Computed values

MgSnTe$_2$ [P$\bar{6}$m2] (at 4 GPa) was studied in rev-vdW-DF2, where its relative volume change equals -14.23 %. GeSb$_2$Se$_4$ [I$\bar{4}$m2] (at 1 GPa) was studied in r2SCAN, where its relative volume change equals -1.684 %.